Computed values

PaWO₄ in I4̄m2, #119 | r²SCAN+U | calculated least direct gap 1.52 eV | calculated band gap with spin-orbit coupling 1.34 eV
C₈H₁₂Br₂N₅ORe in P1̄, #2 | hybrid DFT (HSE06) | calculated least direct gap 3.19 eV | calculated band gap with spin-orbit coupling 3.08 eV | calculated least direct gap with spin-orbit coupling 3.14 eV
Ba₃FeO₅ in Pnma, #62 | hybrid DFT (HSE06) | calculated least direct gap 1.41 eV
AgCdVO₄ in Pnma, #62 | hybrid DFT (HSE06) | calculated least direct gap 3.63 eV | calculated band gap with spin-orbit coupling 3.49 eV
RbTl2Rh3F12 in R-3m | hybrid DFT (HSE06) | calculated least direct gap 3.24 eV | calculated band gap with spin-orbit coupling 3.13 eV | calculated least direct gap with spin-orbit coupling 3.13 eV
CmP₃O₉ in C222₁, #20 | hybrid DFT (HSE06) | calculated least direct gap 7.27 eV | calculated band gap with spin-orbit coupling 6.33 eV
KCaPrCl₆ in P3̄1c, #163 | hybrid DFT (HSE06) (remark: 4f levels left out) | calculated least direct gap 6.44 eV
Ba₂Zn₃As₂O₂ in I4/mmm, #139 | GW (G0W0@r²SCAN) | calculated least direct gap 1.28 eV | quasiparticle weight at valence top 0.77 | quasiparticle weight at conduction bottom 0.78 | calculated band gap with spin-orbit coupling 1.16 eV | calculated least direct gap with spin-orbit coupling 1.18 eV
InICl₂ in C2/m, #12 | hybrid DFT (HSE06) | calculated least direct gap 3.56 eV | calculated band gap with spin-orbit coupling 3.17 eV | calculated least direct gap with spin-orbit coupling 3.36 eV
BiInO₃ in Pna2₁, #33 | hybrid DFT (HSE06) | calculated least direct gap 4.30 eV | calculated band gap with spin-orbit coupling 3.75 eV | calculated least direct gap with spin-orbit coupling 3.84 eV
Sr2AmOsO6 in P21/c | hybrid DFT (HSE06) | calculated least direct gap 1.28 eV
C₁₄H₁₆N₄S₂Si in P1̄, #2 | r²SCAN+rVV10 | calculated least direct gap 2.74 eV
K₂TiF₆ in P6₃mc, #186 | hybrid DFT (HSE06) | calculated least direct gap 7.21 eV | calculated band gap with spin-orbit coupling 7.19 eV
Fe3Pu(BO3)4 in C2 | hybrid DFT (HSE06) | calculated least direct gap 2.23 eV
LiNiMnO4 in Imma | hybrid DFT (HSE06) | calculated least direct gap 2.41 eV
Rb3NaTh2S6 in C2/m | hybrid DFT (HSE06) | calculated least direct gap 3.88 eV | calculated band gap with spin-orbit coupling 3.85 eV | calculated least direct gap with spin-orbit coupling 3.85 eV
Na3HBrCl in P21/m | hybrid DFT (HSE06) | calculated least direct gap 3.89 eV | calculated band gap with spin-orbit coupling 3.88 eV
ZnMnSiO₅ in P1̄, #2 | r²SCAN+U | calculated least direct gap 2.14 eV
CdGaSbS in R3m, #160 | r²SCAN+rVV10 | calculated least direct gap 0.52 eV | calculated band gap with spin-orbit coupling 0.32 eV
NASICON-type KSn₂(PO₄)₃ | DFT (r2SCAN) | calculated least direct gap 4.65 eV | calculated band gap with spin-orbit coupling 4.63 eV
Lu2PoS2 in Immm | hybrid DFT (HSE06) | calculated least direct gap 2.40 eV | calculated band gap with spin-orbit coupling 1.62 eV | calculated least direct gap with spin-orbit coupling 2.17 eV
FeON in I4/mmm, #139 | hybrid DFT (HSE06) | calculated least direct gap 1.74 eV
NaTlCdF₆ in P4₂nm, #102 | hybrid DFT (HSE06) | calculated least direct gap 4.91 eV | calculated band gap with spin-orbit coupling 4.59 eV | calculated least direct gap with spin-orbit coupling 4.88 eV
Ba3Pd2ThO9 in P-3m1 | DFT (r2SCAN) | calculated least direct gap 0.62 eV | calculated band gap with spin-orbit coupling 0.59 eV